Crystal & Space group & Theory & Static permittivity & measured \\
\hline
MgO & P42/mnm & r2SCAN & 5.4 & MgO (Fm-3m): static permittivity = 9.83 (low frequency) \\